- (001)-oriented Si with an otherwise H-saturated 2×1 surface reconstruction, reaction GeCl3* + H* → GeCl2* + HCl(g) (elimination from an adsorbed fragment; the group's Cl leaves with the other site's H) at neighbouring atoms of two dimers in one row (Ge-GeCl3 and Ge-H), in-plane supercell area of 2.36 nm²: HSE06-D3(BJ)//r²SCAN+rVV10 (remark: not checked against measurements; the path's product lies well above the lowest) E(TS) − E(adsorbed products) 0.14 eV
- unsaturated bond on a Si atom bonded to three other Si atoms, close to the interface of Al2O3 on Si(001), 0.5 Å into the Si from interface 2, the lower (001) face of Si against Al2O3, total charge 0, reaction: Si-H + H2O → Si-OH + H2: RPBE (remark: one path at one site in one model; not checked against measurements) reverse energy barrier 2.00 eV
- hydroxylated hexagonal La2O3(0001), with 10.0 OH per nm², reaction O-H* + TaCl5 → O-TaCl4* + HCl (first ligand exchange), 1.20 nm² cell: r²SCAN+rVV10 (remark: this method missed its lab check on barriers; a higher saddle may lie on the way; the saddle covers only a later part of the step; the saddle covers only part of the step; the saddle may be that of another motion) reverse activation barrier measured from the adsorbed final state 0.04 eV
- near-interface N dangling bond back-bonded to three Ga atoms in HfO2/GaN(0001), 1.2 Å into the GaN from interface 2, the N face, (000-1), of GaN against HfO2, total charge 0, reaction: N• + H2 → N-H + H: r²SCAN+rVV10 (remark: one path at one site in one model; the released atom ends up bonded, not free; the products have a lower arrangement; not checked against measurements) reverse energy barrier 2.24 eV, energy of reaction (final minus initial state) -2.00 eV